Calculated properties

Task: estimate the r2SCAN result for Ca2MgRuO6 in C2/m.
Answer: plasma frequency 1.51 eV, rms Fermi velocity 1.50 ×10⁵ m/s, resistivity times mean free path 34.8 ×10⁻¹⁶ Ω m², lowest plasma frequency 1.43 eV, highest plasma frequency 1.57 eV and resistivity times mean free path along best axis 32.9 ×10⁻¹⁶ Ω m²

Task: estimate the r2SCAN result for Cr2MnCo in F-43m.
Answer: plasma frequency 2.00 eV, rms Fermi velocity 1.56 ×10⁵ m/s, resistivity times mean free path 26.8 ×10⁻¹⁶ Ω m² and spin polarisation of current 0.0 %

Task: estimate the r2SCAN+rVV10 result for La4PdSe3 in P2/c.
Answer: plasma frequency 1.76 eV, rms Fermi velocity 2.62 ×10⁵ m/s, resistivity times mean free path 45.0 ×10⁻¹⁶ Ω m², lowest plasma frequency 1.60 eV, highest plasma frequency 1.95 eV and resistivity times mean free path along best axis 38.8 ×10⁻¹⁶ Ω m²

Q: What does r2SCAN give for ScFe2Pd8 in C2/m?
A: The plasma frequency is 3.29 eV, the rms Fermi velocity is 3.53 ×10⁵ m/s, the resistivity times mean free path is 20.4 ×10⁻¹⁶ Ω m², the lowest plasma frequency is 3.04 eV, the highest plasma frequency is 3.60 eV and the resistivity times mean free path along best axis is 17.5 ×10⁻¹⁶ Ω m².

Task: estimate the r2SCAN result for TbNi4P2 in P4_2/mnm.
Answer: plasma frequency 2.71 eV, rms Fermi velocity 2.22 ×10⁵ m/s, resistivity times mean free path 16.6 ×10⁻¹⁶ Ω m², lowest plasma frequency 2.48 eV, highest plasma frequency 3.11 eV and resistivity times mean free path along best axis 13.0 ×10⁻¹⁶ Ω m²

Task: estimate the r2SCAN result for Pt2SnSb3 in Pm.
Answer: plasma frequency 3.80 eV, rms Fermi velocity 7.67 ×10⁵ m/s, resistivity times mean free path 27.1 ×10⁻¹⁶ Ω m², lowest plasma frequency 2.48 eV, highest plasma frequency 4.92 eV and resistivity times mean free path along best axis 16.2 ×10⁻¹⁶ Ω m²

Q: What does r2SCAN give for CoGe4 in I4/mmm?
A: The plasma frequency is 5.17 eV, the rms Fermi velocity is 6.90 ×10⁵ m/s, the resistivity times mean free path is 13.5 ×10⁻¹⁶ Ω m², the lowest plasma frequency is 4.32 eV, the highest plasma frequency is 5.55 eV and the resistivity times mean free path along best axis is 12.7 ×10⁻¹⁶ Ω m².

Q: What does r2SCAN+U give for LiPu4F10 in P-1?
A: The plasma frequency is 0.55 eV, the rms Fermi velocity is 0.45 ×10⁵ m/s, the resistivity times mean free path is 93.7 ×10⁻¹⁶ Ω m², the lowest plasma frequency is 0.49 eV, the highest plasma frequency is 0.63 eV and the resistivity times mean free path along best axis is 65.5 ×10⁻¹⁶ Ω m².

Task: estimate the r2SCAN result for LaMg2AgAu4 in R-3m.
Answer: plasma frequency 4.76 eV, rms Fermi velocity 6.58 ×10⁵ m/s, resistivity times mean free path 15.7 ×10⁻¹⁶ Ω m², lowest plasma frequency 3.63 eV, highest plasma frequency 5.24 eV and resistivity times mean free path along best axis 13.5 ×10⁻¹⁶ Ω m²

Task: estimate the r2SCAN result for Ba2Rh3 in Cmce.
Answer: plasma frequency 2.95 eV, rms Fermi velocity 4.03 ×10⁵ m/s, resistivity times mean free path 24.8 ×10⁻¹⁶ Ω m², lowest plasma frequency 0.98 eV, highest plasma frequency 4.30 eV and resistivity times mean free path along best axis 12.5 ×10⁻¹⁶ Ω m²

Task: estimate the r2SCAN result for VNi12Ge3 in P4/mmm.
Answer: plasma frequency 1.99 eV, rms Fermi velocity 2.50 ×10⁵ m/s, resistivity times mean free path 32.4 ×10⁻¹⁶ Ω m², lowest plasma frequency 1.28 eV, highest plasma frequency 2.26 eV and resistivity times mean free path along best axis 24.8 ×10⁻¹⁶ Ω m²

Q: What does r2SCAN+rVV10 give for Bi2Ge3Te6 in R3m?
A: The plasma frequency is 0.80 eV, the rms Fermi velocity is 2.80 ×10⁵ m/s, the resistivity times mean free path is 232 ×10⁻¹⁶ Ω m², the lowest plasma frequency is 0.73 eV, the highest plasma frequency is 0.83 eV and the resistivity times mean free path along best axis is 213 ×10⁻¹⁶ Ω m².

Task: estimate the r2SCAN result for Ta3Mo4 in R-3m.
Answer: plasma frequency 6.23 eV, rms Fermi velocity 7.53 ×10⁵ m/s, resistivity times mean free path 9.85 ×10⁻¹⁶ Ω m², lowest plasma frequency 5.69 eV, highest plasma frequency 6.49 eV and resistivity times mean free path along best axis 9.17 ×10⁻¹⁶ Ω m²

Task: estimate the r2SCAN result for Sr2YPtO6 in P2_1/c.
Answer: plasma frequency 1.35 eV, rms Fermi velocity 1.47 ×10⁵ m/s, resistivity times mean free path 42.4 ×10⁻¹⁶ Ω m², lowest plasma frequency 1.26 eV, highest plasma frequency 1.44 eV and resistivity times mean free path along best axis 37.7 ×10⁻¹⁶ Ω m²

Task: estimate the r2SCAN result for Zr5PdIn4 in P4/mmm.
Answer: plasma frequency 4.12 eV, rms Fermi velocity 4.77 ×10⁵ m/s, resistivity times mean free path 14.5 ×10⁻¹⁶ Ω m², lowest plasma frequency 3.06 eV, highest plasma frequency 4.56 eV and resistivity times mean free path along best axis 11.9 ×10⁻¹⁶ Ω m²

Task: estimate the r2SCAN result for CuAg2Zn4 in C2/m.
Answer: plasma frequency 7.16 eV, rms Fermi velocity 10.4 ×10⁵ m/s, resistivity times mean free path 10.8 ×10⁻¹⁶ Ω m², lowest plasma frequency 6.37 eV, highest plasma frequency 7.67 eV and resistivity times mean free path along best axis 9.48 ×10⁻¹⁶ Ω m²

Q: What does r2SCAN give for orthorhombic Fe3B in Pnma?
A: The plasma frequency is 4.01 eV, the rms Fermi velocity is 3.75 ×10⁵ m/s, the resistivity times mean free path is 14.4 ×10⁻¹⁶ Ω m², the lowest plasma frequency is 3.94 eV, the highest plasma frequency is 4.12 eV and the resistivity times mean free path along best axis is 13.6 ×10⁻¹⁶ Ω m².

Q: What does r2SCAN give for VFeCu in Cmcm?
A: The plasma frequency is 4.37 eV, the rms Fermi velocity is 4.03 ×10⁵ m/s, the resistivity times mean free path is 11.2 ×10⁻¹⁶ Ω m², the lowest plasma frequency is 3.10 eV, the highest plasma frequency is 5.23 eV and the resistivity times mean free path along best axis is 8.01 ×10⁻¹⁶ Ω m².

Task: estimate the r2SCAN result for Mn3B4 in Immm.
Answer: plasma frequency 3.81 eV, rms Fermi velocity 4.19 ×10⁵ m/s, resistivity times mean free path 15.1 ×10⁻¹⁶ Ω m², lowest plasma frequency 2.99 eV, highest plasma frequency 4.26 eV and resistivity times mean free path along best axis 12.3 ×10⁻¹⁶ Ω m²

Task: estimate the r2SCAN result for Hf4Pd2In5 in P2/m.
Answer: plasma frequency 3.04 eV, rms Fermi velocity 3.81 ×10⁵ m/s, resistivity times mean free path 23.0 ×10⁻¹⁶ Ω m², lowest plasma frequency 2.37 eV, highest plasma frequency 3.92 eV and resistivity times mean free path along best axis 15.2 ×10⁻¹⁶ Ω m²

Task: estimate the r2SCAN result for Sc2Pd6Pt in Fmmm.
Answer: plasma frequency 4.48 eV, rms Fermi velocity 5.29 ×10⁵ m/s, resistivity times mean free path 14.3 ×10⁻¹⁶ Ω m², lowest plasma frequency 4.08 eV, highest plasma frequency 4.95 eV and resistivity times mean free path along best axis 12.2 ×10⁻¹⁶ Ω m²

Q: What does r2SCAN give for La5ZnGe2 in I4/mcm?
A: The plasma frequency is 1.56 eV, the rms Fermi velocity is 1.96 ×10⁵ m/s, the resistivity times mean free path is 43.9 ×10⁻¹⁶ Ω m², the lowest plasma frequency is 1.47 eV, the highest plasma frequency is 1.72 eV and the resistivity times mean free path along best axis is 40.7 ×10⁻¹⁶ Ω m².

Task: estimate the r2SCAN+rVV10 result for BaAg2AsTe4 in I222.
Answer: plasma frequency 2.18 eV, rms Fermi velocity 3.77 ×10⁵ m/s, resistivity times mean free path 41.0 ×10⁻¹⁶ Ω m², lowest plasma frequency 1.97 eV, highest plasma frequency 2.33 eV and resistivity times mean free path along best axis 37.9 ×10⁻¹⁶ Ω m²

Q: What does r2SCAN give for Cu13Ge2 in P-1?
A: The plasma frequency is 5.94 eV, the rms Fermi velocity is 7.82 ×10⁵ m/s, the resistivity times mean free path is 11.4 ×10⁻¹⁶ Ω m², the lowest plasma frequency is 5.69 eV, the highest plasma frequency is 6.23 eV and the resistivity times mean free path along best axis is 10.4 ×10⁻¹⁶ Ω m².